Simulation summary

Ca4PtAu, (101)-cut slab, approximately 12 Å thick, {111} in cubic notation | PBEsol | workfunction 2.77 eV
Nb2WCN2 (space group P-6m2), (11-20) surface, 5.9 Å film | r²SCAN | workfunction 4.27 eV
TiWB2(010) (space group Pmc21), 4.5 Å thick film | r2SCAN+SOC | workfunction 4.46 eV
PuOs2Si2(100) (space group I4/mmm), 6.1 Å thick film | PBEsol+SOC | workfunction 4.38 eV